DFT results

Q: What does r²SCAN give for La2Al4Sn3Si (Amm2)?
A: The density of electronic states g(E) within roughly 0.4 eV on either side of the Fermi level is 0.541 states/eV per atom and the highest Γ-point phonon frequency of the simulation cell is 351.3 1/cm.

Q: What does GGA-PBEsol give for In substituting for Ti (site 1 of 2) in D024 TiPt3 (P63/mmc) (1 in 8) (remark: doubtful: the average over energy may be far from the value at the Fermi level itself, and can even change the other way)?
A: The density of electronic states g(E) within roughly 0.4 eV on either side of the Fermi level is 0.505 states/eV per atom.

Task: estimate the DFT-LDA result for a neutral Mo vacancy (site 1 of 5) in Ti2VMo5N4 (Pmm2) (24-atom cell).
Answer: density of electronic states g(E) within roughly 0.4 eV on either side of the Fermi level 0.614 states/eV per atom

Task: estimate the r²SCAN result for a neutral Ru vacancy (site 4 of 4) in Ru4IrNiAl6 (P4mm) (48-atom cell).
Answer: density of electronic states g(E) within roughly 0.4 eV on either side of the Fermi level 0.491 states/eV per atom

Q: What does GGA-PBEsol give for a neutral tin vacancy in SnZnGe2O6 (R3) (calculated in a cell of 40 atoms)?
A: The density of electronic states g(E) within roughly 0.4 eV on either side of the Fermi level is 0.043 states/eV per atom.

Q: What does LDA (VWN) give for neutral antisite copper on the chromium sublattice in CuZnCr4S8 (I-4m2) (calculated in a cell of 28 atoms)?
A: The density of electronic states g(E) within roughly 0.4 eV on either side of the Fermi level is 0.459 states/eV per atom, the spin polarization P close to the Fermi level is 63.11 %, the M_tot per cell is 17.16 μB and the maximum local spin moment is 2.542 μB.

Task: estimate the GGA-PBEsol result for Ti substituting for Zr in ZrCuGa (F-43m) (1 in 8).
Answer: density of electronic states g(E) within roughly 0.4 eV on either side of the Fermi level 0.244 states/eV per atom

Q: What does SOGGA11 give for a substitutional germanium atom (14-fold site) in Ti (P6/mmm) (substitution level 1/36)?
A: The density of electronic states g(E) within roughly 0.4 eV on either side of the Fermi level is 1.156 states/eV per atom.

Task: estimate the GGA-PBEsol result for W substituting for V (site 3 of 3) in V10Si6C (P-31m) (1 in 20).
Answer: density of electronic states g(E) within roughly 0.4 eV on either side of the Fermi level 0.695 states/eV per atom

Task: estimate the DFT-LDA result for a neutral arsenic vacancy in La2AsSe (P4/mmm) (calculated in a cell of 32 atoms) (remark: doubtful: the average over energy may be far from the value at the Fermi level itself, and can even change the other way).
Answer: density of electronic states g(E) within roughly 0.4 eV on either side of the Fermi level 0.454 states/eV per atom

Q: What does HSE03 give for neutral antisite copper on the nickel sublattice in NiCu2In (P4/mmm) (calculated in a cell of 32 atoms)?
A: The density of electronic states g(E) within roughly 0.4 eV on either side of the Fermi level is 0.345 states/eV per atom.

Q: What does HSE give for an arsenic dopant on a germanium site (next to 5 Ge, 2 Mo and 3 Ti) in TiMo2Ge6 (C222) (substitution level 1/24)?
A: The density of electronic states g(E) within roughly 0.4 eV on either side of the Fermi level is 0.277 states/eV per atom.

Task: estimate the DFT-LDA result for Ca2Zn7Al (P-4m2).
Answer: density of electronic states g(E) within roughly 0.4 eV on either side of the Fermi level 0.471 states/eV per atom

Task: estimate the GGA-PBEsol result for a germanium dopant on a carbon site in Ta4ZnC2P (P-6m2) (substitution level 1/8).
Answer: density of electronic states g(E) within roughly 0.4 eV on either side of the Fermi level 0.337 states/eV per atom

Task: estimate the MS1 result for Mg4Ta3MnN8 (R-3m).
Answer: density of electronic states g(E) within roughly 0.4 eV on either side of the Fermi level 0.314 states/eV per atom, spin polarization P close to the Fermi level -44.99 % and maximum local spin moment 1.371 μB

Task: estimate the SCAN+rVV10 result for a neutral calcium vacancy in tr6-CaSi2 (calculated in a cell of 24 atoms) (remark: doubtful).
Answer: density of electronic states g(E) within roughly 0.4 eV on either side of the Fermi level 0.168 states/eV per atom

Task: estimate the GGA-PBEsol result for an arsenic dopant on a germanium site in FeAl6Ge2 (P31m) (substitution level 1/12) (remark: doubtful: the cells may differ in a second way, such as a distortion that only some of them made, so their differences needn't come from the stated change).
Answer: density of electronic states g(E) within roughly 0.4 eV on either side of the Fermi level 0.296 states/eV per atom

Task: estimate the r²SCAN result for Br substituting for Te in La3Te4 (I-43d) (1 in 16).
Answer: density of electronic states g(E) within roughly 0.4 eV on either side of the Fermi level 0.746 states/eV per atom

Q: What does r2SCAN+SOC give for neutral antisite antimony on the indium sublattice (next to 1 Sb and 5 Se) in In3SbSe2 (I4/mmm) (calculated in a cell of 30 atoms)?
A: The density of electronic states g(E) within roughly 0.4 eV on either side of the Fermi level is 0.299 states/eV per atom.

Q: What does HSE give for a zinc dopant on a silver site in Sc3AgIn2 (P-3m1) (substitution level 1/6)?
A: The density of electronic states g(E) within roughly 0.4 eV on either side of the Fermi level is 0.526 states/eV per atom.

Task: estimate the PBEsol+SOC result for Y3RhZn2 (P4/mmm).
Answer: density of electronic states g(E) within roughly 0.4 eV on either side of the Fermi level 0.723 states/eV per atom

Task: estimate the SCAN+rVV10 result for VMoIr10 (Imm2).
Answer: density of electronic states g(E) within roughly 0.4 eV on either side of the Fermi level 0.783 states/eV per atom

Task: estimate the r2SCAN+D3(BJ)-ATM result for Ti3Sn (Pm-3m).
Answer: density of electronic states g(E) within roughly 0.4 eV on either side of the Fermi level 1.328 states/eV per atom

Q: What does WC give for La4Ge2As (I-42d)?
A: The density of electronic states g(E) within roughly 0.4 eV on either side of the Fermi level is 0.743 states/eV per atom.